compound & space group & functional & energy of formation [eV/atom] \\
\hline
Hf2ZnC & R-3m & r2SCAN & -0.65 \\
NiNbTi₄ & #123 & r2SCAN & -0.08 \\
Np₄AgO₁₂ & #2 & r2SCAN & -2.79 \\
Pr₄Si₃S₁₂ & #161 & r2SCAN & -1.65 \\
Ga₃ZnY₃ & #12 & r2SCAN & -0.71 \\
WNbAgO₆ & #163 & r2SCAN & -2.13 \\
MnAg₃Cl₆ & #14 & r²SCAN+U & -0.89 \\
LiSr2TcH6 & P-3m1 & r2SCAN & -0.56 \\
Rb3LaPu2O9 & P3m1 & r2SCAN & -2.69 \\
CuAg7 & P4/mmm & r2SCAN & 0.03 \\
InMg₄Ba & #63 & r2SCAN & -0.15 \\
CsBaRhF6 & F-43m & r2SCAN & -2.91 \\